Calculated properties

Within r²SCAN, C15 TaV2 (structure optimized with r2SCAN) is found to have an average Fermi velocity of 2.06 ×10⁵ m/s.